compound & symmetry & system & method & remark & result \\
\hline
Y3ZnAl2 & P4/mmm & neutral Zn vacancy, 24-atom cell & DFT-PBEsol & - & density of states within about 0.4 eV of the Fermi energy 0.662 states/eV per atom \\
InNbO4 & P2/c, #13 & Fe substitutional on In (FeIn), 1 in 4 & DFT (r2SCAN) & - & cell spin magnetic moment 5 μ_B; largest single-site spin moment (m_max) 4.038 μ_B \\
W3SeO12 & R-3, #148 & - & DFT-PBEsol & - & volume per atom 12 A^3/atom \\
Fe3Pt2Ni & C2/m, #12 & - & DFT-PBEsol & - & magnetic moment per atom 1.6 μ_B/atom \\
Mg2PtSn & P4/mmm, #123 & - & DFT-PBEsol & - & density of states within about 0.4 eV of the Fermi energy 0.363 states/eV per atom \\
Zr3Ta5C8 & Cm & neutral C vacancy (site 6 of 8), 48-atom cell, from the pure elements & DFT-PBEsol & - & ΔEf 0.6 eV \\
CsCu4S3 & P4/mmm, #123 & neutral Cs monovacancy (VCs), 32-atom cell & hybrid DFT (HSE06) & - & density of states within about 0.4 eV of the Fermi energy 0.399 states/eV per atom \\
ordered ZnSe0.8Te0.2 & Imm2, #44 & - & N12-SX & - & calculated largest spacing between adjacent energy levels near the Fermi level 2.027 eV; calculated energy of the lowest unoccupied state relative to the highest occupied state 2.027 eV \\
LaAgOSe (100) & P4/nmm, #129 & 4.1 Å film & r2SCAN+D4 & - & E_vac − E_VBM 4.7 eV \\
Lu2Pt & Pnma & - & DFT (r2SCAN) & - & ΔEf -1.1 eV per atom \\
La6In2N (111) & Fm-3m, #225 & 11.6 Å film & DFT (r2SCAN) & - & work function 3.0 eV \\
HfPtAl & P-62m, #189 & Ag substitutional on Pt (AgPt) (next to 3 Al and 6 Hf), 1 in 9 & DFT-PBEsol & - & density of states within about 0.4 eV of the Fermi energy 0.389 states/eV per atom \\
MgCdIn4O8 & R3m, #160 & neutral In monovacancy (VIn) (4-fold site), 28-atom cell & DFT (r2SCAN) & - & calculated largest spacing between adjacent energy levels near the Fermi level 1.167 eV; calculated energy of the lowest unoccupied state relative to the highest occupied state 0.000 eV \\
FeRh2Pt & P4/mmm, #123 & neutral Rh monovacancy (VRh), 32-atom cell & DFT (r2SCAN) & doubtful & cell spin magnetic moment 34.19 μ_B \\
Sr3InAlSi2 & Imm2 & (010) surface, 4.8 Å film & HSE12s & - & calculated bandgap 0.0 eV \\
Ba2SrLu4O9 & R3 & - & DFT (r2SCAN) & - & ΔEf -3.5 eV per atom \\